{"compound": "Rh2ZnIn", "space_group": "P4/mmm", "method": "optB88-vdW", "cell volume per atom [Å^3/atom]": 15.3}
{"compound": "AlB2", "space_group": "P6/mmm", "system": "+1.2% uniaxial strain along [11-20]", "method": "PBEsol", "cell volume per atom [Å^3/atom]": 8.5}